When the NiAsO₃(101̄) surface (No. 1) is calculated with r²SCAN+U (remark: may be polar), the surface energy σ is 0.9 J/m^2. We ran r2SCAN on the La₂Mn₂O₃Se₂(001) surface (No. 139) and found that its surface energy σ is 0.9 J/m^2. When ZrTi₅N₄ (No. 12) is calculated with r²SCAN+DMFT at 600 K with no U on the anions, the DMFT optical spectral weight below 0.5 eV relative to band theory is 97 %, the visible light transmittance of a 10 nm film (DMFT) is 26.6 %, the DMFT-calculated solar-weighted absorptance of the optically smooth metal is 42 %, the absorption coefficient at a wavelength of 633 nm from dynamical mean-field theory is 65.1 per μm, the DMFT-calculated reflectivity R at λ = 633 nm is 56 % and the PM-phase bandgap E_g in the DMFT calculation of optical spectra is 0.0 eV. We ran Boltzmann equation in r²SCAN+rVV10 on zinc-blende AlSb and found that its relative coherence contribution to the lattice thermal conductivity at room temperature (BTE, r2SCAN) is 0.56 %, its ratio of largest to smallest principal lattice thermal conductivity at room temperature from the phonon Boltzmann equation at the r²SCAN level is 1.00, its lattice thermal conductivity along the least conductive direction at room temperature (dispersion-corrected r2SCAN) is 56.3 W/mK, its mean relative phonon linewidth at room temperature (BTE, r2SCAN) is 0.18 % and its directionally averaged lattice thermal conductivity κ_L at room temperature from the r2SCAN phonon BTE is 56.30 W/mK. Measurements on it find a thermal conductivity of 0.57 W/(cm K) (cubic, 300 K).